First-principles data

r2SCAN+rVV10 gives a slab model of the tetragonal HfO₂ (101) surface (P42/nmc, free-standing, 5 cation layers) (hkl in the 3.6 × 3.6 × 5.2 Å cell setting, NH-for-O substitution at 4 per 45 Å² on each face) (remark: not checked against measurements; it may have no barrier to the lower form; sensitive to the arrangement of H; only metastable; the k-mesh can miss a band edge) an ionisation energy (mean of both faces) of 4.92 eV, an electron affinity (mean of both faces) of 0.97 eV and a computed band gap (counting any surface states) of 4.0 eV. one-shot HSE06 on r2SCAN+rVV10 orbitals and geometries predicts that an isolated slab with 5 metal-atom layers built from bulk ferroelectric Pca21 ZrO₂ in the (111) orientation (biaxially strained by +1.5%, bare surfaces, polar axis [001]) (remark: not checked against measurements; the k-mesh can miss a band edge) has an ionisation energy (polarization's positive face) of 6.57 eV, an ionisation energy (polarization's negative face) of 7.75 eV, an electron affinity (polarization's positive face) of 2.33 eV, an electron affinity (polarization's negative face) of 3.50 eV and a computed band gap (counting any surface states) of 4.2 eV. one-shot HSE06 on r2SCAN+rVV10 orbitals and geometries predicts that a slab model of the tetragonal Hf₀.₅Zr₀.₅O₂ (101) surface (P42/nmc, free-standing, 2 cation layers) (indices defined for lattice constants 3.6, 3.6, 5.2 Å, hafnium and zirconium occupying alternate planes, double-sided adsorption with 4 H₂O per side in a 45 Å² cell) (remark: not checked against measurements; sensitive to the arrangement of H; the k-mesh can miss a band edge) has an ionisation energy (mean of both faces) of 6.74 eV, an electron affinity (mean of both faces) of 0.98 eV and a computed band gap (counting any surface states) of 5.8 eV. one-shot HSE06 on r2SCAN+rVV10 orbitals and geometries predicts that a free-standing (01-12) film of 8 cation layers cut from α (corundum, R-3c) Ga2O3 (indexed on a 5.0 × 5.0 × 13.4 Å cell, with 3 H2O taken up on each face per 27 Å² cell) (remark: this method missed its lab check; some molecules are loosely bound and turn easily; sensitive to the arrangement of H; the k-mesh can miss a band edge) has an ionisation energy (from the bulk band edge, mean of both faces) of 9.09 eV.